Calculated properties

HSE gives (C_O + H) near the a-SiO2/a-InGaZnO4 interface (model 2) (depth in a-InGaZnO4 = 3.4 Å, relative to interface 2) (remark: one site in one model; a metastable level; the glass itself may hold the carrier; includes a wider rearrangement of the stack; this method missed its lab check) a (+3/+2) charge transition level above the VBM of amorphous InGaZnO4 of 2.48 eV and a (+2/+1) charge transition level above the VBM of amorphous InGaZnO4 of 2.04 eV. HSE predicts that a single oxygen vacancy with an added NH unit near the amorphous Al2O3/amorphous InGaZnO4 heterointerface (depth in a-InGaZnO4 = 1.5 Å, relative to interface 1) (remark: one site in one model; the passivant doesn't stay bonded at the defect; includes a wider rearrangement of the stack; an unsure charge correction; this method missed its lab check) has a (+6/+5) charge transition level above the VBM of amorphous InGaZnO4 of 1.53 eV.